## Mg3Al2O6 in R3m
DFT (PBEsol) results
volume per atom: 11 Å^3/atom

## Cs2Li2RhO4 in Immm, biaxially strained by +1% in the (001) plane
DFT (PBEsol) results
N(E) within ~0.2 eV of E_F: 0.398 states/eV per atom
spin polarization ratio near the Fermi energy: -90.09 %
maximum site-projected spin moment: 0.536 μB
strain energy: 1.074 meV/atom
⟨σ_∥⟩ (tension positive): 1.432 GPa

## V4CoNi3Si4 in Pmm2
r2SCAN meta-GGA results
volume per atom: 13 Å^3/atom

## CoPtGeSi3 in R3m
DFT (PBEsol) results
K_0: 163 GPa

## KAu2PO4 in I-42m, in the KAg2PO4 lattice
DFT (PBEsol) results
N(E) within ~0.2 eV of E_F: 0.107 states/eV per atom

## C6H8Cl2N2Ni in P2/c, at 4.5 GPa
rVV10 results
remark: without LO-TO splitting
ω_max(Γ): 3199 cm⁻¹

## TiSn3O8 in Immm
r2SCAN meta-GGA results
harmonic average of the effective mass of holes over crystal directions: 1.552 m_e

## EuPd2Si2 in P4/nmm
MACE-MPA-0 (machine-learned potential) results
E_form: -0.8 eV/atom

## Al2Si2O7 in P21/c
MACE-MPA-0 (machine-learned potential) results
VRH shear modulus G: 80.32 GPa
VRH Young's modulus: 201.0 GPa
Poisson's ratio (Voigt–Reuss–Hill average): 0.251
speed of sound (longitudinal, polycrystalline): 8.812 km s⁻¹
aggregate shear-wave velocity V_S: 5.080 km s⁻¹
Θ_D (elastic): 760.3 K

## TiPt7 in I4/mmm
PET-OMat-S (machine-learned potential) results
K_0: 233 GPa

## Li2LuMnSe4 in P2/m
r2SCAN meta-GGA results
N(E) within ~0.2 eV of E_F: 0.245 states/eV per atom
spin polarization ratio near the Fermi energy: 98.94 %
maximum site-projected spin moment: 4.067 μB

## Ga4SbAs3 in P63mc, on the lattice of Ga4SbP3
GFN1-xTB (tight binding) results
single-crystal elastic constant C44: 20.47 GPa
Poisson's ratio (Voigt–Reuss–Hill average): 0.340
speed of sound (longitudinal, polycrystalline): 4.522 km s⁻¹
aggregate shear-wave velocity V_S: 2.229 km s⁻¹
Θ_D (elastic): 258.8 K